First-principles data

Calculations on the (10-1) surface of Sr3WO6 (P21/c) (ending in O over O, O and Sr, from the bulk band edges) with HSE06 yield a CBM depth below vacuum of 2.13 eV.